PBEsol+U gives Zn2GaPN4 [I-4] (+1% biaxial strain in the (001) plane) a calculated band gap of 3.01 eV. LDA gives NbF2Cl2 [P2/c, No. 13] (at 4.5 GPa) a calculated band gap of 0.00 eV. HSE06 gives alpha-quartz GeO2 a calculated band gap of 5.48 eV. In experiments on GeO2 (P3121), the band gap is 6.6 eV (hexagonal, quartz type). r2SCAN+D3(BJ) predicts that Sc3RhZn2 [P4/mmm] has a calculated band gap of 0.00 eV. PBEsol+SOC predicts that MnFe2Sn [Fm-3m, No. 225] (remark: not the ground state) has a calculated band gap of 0.00 eV. HSE06 gives PdPtAgGa [I4/mmm] (-2% biaxial strain in the (001) plane) a calculated band gap of 0.00 eV. PBEsol gives Ga2Ge2O7 [Fd-3m, No. 227] a calculated band gap of 1.07 eV. PBEsol gives BaTa2O6 [Pbam, No. 55] a calculated band gap of 2.99 eV. In experiments on BaTa2O6 (orthorhombic), the band gap is 4.1 eV. PBEsol+DMFT gives Ti6HfAl [P-6m2, No. 187] (+0.5% biaxial strain in the (0001) plane) a calculated band gap of 0.00 eV. HSE06 gives TaNbCSn [P-3m1, No. 164] a calculated band gap of 0.00 eV. HSE06 predicts that ScHfTi2O4 [P2/m, No. 10] (on the lattice of ScHfTi2N4) has a calculated band gap of 0.00 eV. DD-r2SCANH gives InSe2 [C2/m, No. 12] a calculated band gap of 1.04 eV.